DFT results

[r²SCAN] La3Pt8In (R3m, #160): product of resistivity and electron mean free path along the least favourable axis = 23.6 ×10⁻¹⁶ Ω m²